According to DFT-HSE06, MnC18N5H16O4 (P-1) (under uniaxial strain of +1.5% in the [001] direction) has a maximum spin magnetic moment on a single atom of 3.433 μB.
According to mTASK, Ce2S2Te (P-3m1) has a maximum spin magnetic moment on a single atom of 0.969 μB.
According to WC, Ru2FeAl (Fm-3m) (spins up-up-down-down) has a maximum spin magnetic moment on a single atom of 2.581 μB.
According to PBEsol+SOC, C14H20CuF12N2O2 (P2/c) (under 1.5 GPa pressure) has a maximum spin magnetic moment on a single atom of 0.527 μB and a largest orbital moment magnitude on any atom of 0.020 μB.
According to DFT-r2SCAN, RbCrVCl6 (P-31c) (ε_biax = +1% in the (0001) plane) has a maximum spin magnetic moment on a single atom of 3.122 μB, an E(ε) − E(0) of 0.846 meV per atom and an average in-plane normal stress (+ tensile, − compressive) of 0.542 GPa.
At the DFT-PBEsol level, CeCoSb2 (P4/nmm) (parallel spins) shows a maximum spin magnetic moment on a single atom of 1.005 μB, an electronic DOS in a window of about ±0.4 eV centered on the Fermi energy of 1.693 states/eV per atom and a near-EF spin polarization of -17.49 %.
According to PBE0, MgHgMn2Te4 (R3m) (remark: not the ground state) has a maximum spin magnetic moment on a single atom of 4.698 μB.
According to PBE+U, CsRbV2F8 (P4/nmm) has a maximum spin magnetic moment on a single atom of 1.890 μB.
According to DFT-HSE06, PuIn3 (Pm-3m) (remark: doubtful: the result may have an error that comes from the set-up or the analysis) has a maximum spin magnetic moment on a single atom of 5.257 μB.
At the AM05 level, PbNi2F6 (P-31m) shows a maximum spin magnetic moment on a single atom of 1.633 μB.
According to DFT-PBEsol, CaMnF6 (C2/m) has a maximum spin magnetic moment on a single atom of 2.676 μB and an energy per atom referenced to the R-3 structure of 1.84 meV per atom.
At the DFT-HSE06 level, AcFeO6Cl (P312) shows a maximum spin magnetic moment on a single atom of 1.896 μB.